DFT results

With r2SCAN, we obtain for tetragonal Y₂Cu₄Ge₃Si (space group P4̄m2) a mean imaginary part of the interband dielectric function from 800 to 2500 nm of 28.
Calculations on monoclinic Y₆P₅ (space group C2/m) with r2SCAN yield a mean imaginary part of the interband dielectric function from 800 to 2500 nm of 9.7.
Calculations on orthorhombic ScZr₂C₂ (space group Immm) with r2SCAN yield a mean imaginary part of the interband dielectric function from 800 to 2500 nm of 19.
With r2SCAN, we obtain for monoclinic Hf₃Zn₄Al₂ (space group C2/m) a mean imaginary part of the interband dielectric function from 800 to 2500 nm of 24.
Calculations on HfCuZn11 (space group C2/m) with r2SCAN yield a mean imaginary part of the interband dielectric function from 800 to 2500 nm of 43.
Calculations on La2Mg3Sn2 (space group C2/m) with r2SCAN yield a mean imaginary part of the interband dielectric function from 800 to 2500 nm of 25.
Calculations on tetragonal Y₅SnTe₄ (space group I4/m) with r2SCAN+rVV10 yield a mean imaginary part of the interband dielectric function from 800 to 2500 nm of 3.0.
Calculations on hexagonal FeIrGa (space group P6̄2m) with r2SCAN yield a mean imaginary part of the interband dielectric function from 800 to 2500 nm of 35.
Calculations on orthorhombic La₃ScSi₂ (space group Immm) with r2SCAN yield a mean imaginary part of the interband dielectric function from 800 to 2500 nm of 28.
Calculations on tetragonal BaAu₄Bi₂ (space group I4/mmm) with r2SCAN+rVV10 yield a mean imaginary part of the interband dielectric function from 800 to 2500 nm of 33.
Calculations on tetragonal ZrPt₉In₂ (space group P4/mmm) with r2SCAN yield a mean imaginary part of the interband dielectric function from 800 to 2500 nm of 32.
Calculations on Y3Ga2Sn2 (space group Immm) with r2SCAN yield a mean imaginary part of the interband dielectric function from 800 to 2500 nm of 16.
With r2SCAN, we obtain for tetragonal Pd₄Pt₄Ga (space group I4/mmm) a mean imaginary part of the interband dielectric function from 800 to 2500 nm of 56.
Calculations on tetragonal Zr₂NbGa (space group P4/mmm) with r2SCAN yield a mean imaginary part of the interband dielectric function from 800 to 2500 nm of 33.
Calculations on hexagonal Ti₂AuN (space group P6₃/mmc) with r2SCAN yield a mean imaginary part of the interband dielectric function from 800 to 2500 nm of 48.
With r2SCAN, we obtain for Y2Pt8As (space group Amm2) a mean imaginary part of the interband dielectric function from 800 to 2500 nm of 50.
With r2SCAN, we obtain for PdAg5Au6 (space group C2/m) a mean imaginary part of the interband dielectric function from 800 to 2500 nm of 13.
With r2SCAN, we obtain for tetragonal Hf₂Rh₂In (space group P4/mbm) a mean imaginary part of the interband dielectric function from 800 to 2500 nm of 41.
With r2SCAN, we obtain for orthorhombic Y₂CoCuAl₄ (space group Amm2) a mean imaginary part of the interband dielectric function from 800 to 2500 nm of 28.
Calculations on orthorhombic La₂CuSi₃ (space group Fmmm) with r2SCAN yield a mean imaginary part of the interband dielectric function from 800 to 2500 nm of 22.
With r2SCAN, we obtain for Ta2PtC (space group R-3m) a mean imaginary part of the interband dielectric function from 800 to 2500 nm of 33.
Calculations on Y5RhSe4 (space group I4/mmm) with r2SCAN yield a mean imaginary part of the interband dielectric function from 800 to 2500 nm of 20.
With r2SCAN, we obtain for tetragonal Sc₄HfIn₅ (space group P4/mmm) a mean imaginary part of the interband dielectric function from 800 to 2500 nm of 24.
With r2SCAN, we obtain for trigonal Ta₃Cr₈Al (space group P3m1) a mean imaginary part of the interband dielectric function from 800 to 2500 nm of 52.